DFT results

Calculations on holes in Cs₂PoBr₆ (space group Fm3̄m) with HSE06+SOC yield a Seebeck coefficient α for a doping density of 1e+18/cm³ at 300 K of 706 μV/K, a Seebeck coefficient α for a doping density of 1e+19/cm³ at 300 K of 507 μV/K, a Seebeck coefficient α for a doping density of 1e+20/cm³ at 300 K of 308 μV/K and a Seebeck coefficient α for a doping density of 1e+21/cm³ at 300 K of 104 μV/K.
Calculations on cesium lead trifluoride (CsPbF₃) (space group R3c) with r²SCAN yield a Fröhlich coupling constant α for electrons of 5.56, a hole Fröhlich parameter αh of 4.49, a polaronic binding energy of a hole of 188 meV, a polaron-renormalised hole mass of 2.1 m₀ and an average LO phonon energy of 39 meV.
Calculations on electrons in Hg₂CdTe₂Se (space group Cmc2₁) with HSE06+SOC yield a Seebeck coefficient α for a doping density of 1e+18/cm³ at 300 K of -102 μV/K and a Seebeck coefficient α for a doping density of 1e+19/cm³ at 300 K of -37 μV/K.
With HSE06+SOC, we obtain for electrons in ordered AgSn₀.₅Si₀.₅S₂ (space group Pmn2₁) a Seebeck coefficient α for a doping density of 1e+18/cm³ at 300 K of -527 μV/K, a Seebeck coefficient α for a doping density of 1e+19/cm³ at 300 K of -332 μV/K, a Seebeck coefficient α for a doping density of 1e+20/cm³ at 300 K of -156 μV/K and a Seebeck coefficient α for a doping density of 1e+21/cm³ at 300 K of -43 μV/K.
With r²SCAN, we obtain for Li2EuSiO4 (space group P3121) a square root of the c-axis mean-square displacement (MSD) of O at 298 K of 0.083 Å and a r.m.s. amplitude of thermal vibration of O transverse to the c-axis at T = 298 K of 0.082 Å.
Calculations on CaZn₃O₄ (space group Amm2) with r²SCAN+SOC yield a Seebeck coefficient α at 900 K without doping of -769 μV/K.
Calculations on lithium guanidinate (CH₄LiN₃) (space group P2₁/c) with r²SCAN+rVV10 yield a highest phonon frequency ω_max of 3472 cm^-1, a highest Γ-point LO phonon wavenumber of 3472 cm^-1, a ⟨ωph⟩ of 1130 cm^-1, a Debye temperature from the mean phonon frequency of 2167 K, a width of the widest forbidden frequency range between phonon bands of 1450 cm^-1 and a vibrational energy at 0 K of 210.1 meV atom⁻¹.
Calculations on MgZn2TeO6 (space group C2/c) (at 600 K) with r²SCAN yield a third-order anharmonic force in classically sampled thermal configurations as a percent of the harmonic force of 22, a percentage of the inverse lifetime of heat-carrying phonons due to four-phonon collisions of 9 and a tunnelling contribution as a percentage of thermal conductivity of 9.
With r²SCAN, we obtain for thiospinel CoRh₂S₄ (space group Fd3̄m) (at 300 K) a third-order anharmonic force in classically sampled thermal configurations as a percent of the harmonic force of 16, a percentage of the inverse lifetime of heat-carrying phonons due to four-phonon collisions of 4 and a tunnelling contribution as a percentage of thermal conductivity of 1.
With r²SCAN, we obtain for YAlIrO₆ (space group P3̄1c) (at 300 K) a κL along a of 9.5 W/(m·K), a κL along b of 9.5 W/(m·K) and a lattice thermal conductivity along the c axis of 7.3 W/(m·K).
With r²SCAN, we obtain for Na3AuO2 (space group P42/mnm) a position of the strongest infrared absorption band of 549 cm^-1, a highest infrared intensity among the vibrational modes of 791 km/mol, a sum of IR intensities of 1647 km/mol and a highest LO frequency of the IR-active modes of 619 cm^-1.
Calculations on ordered Ba₀.₅Sr₀.₅As (space group P6̄2m) with r²SCAN+rVV10 and r²SCAN yield a maximum squared thickness-shear coupling factor of 1.9 %, a highest transverse thin-film piezoelectric coefficient e31,f of 0.26 C m⁻² and a maximum energy harvesting figure of merit of 0.74 GPa.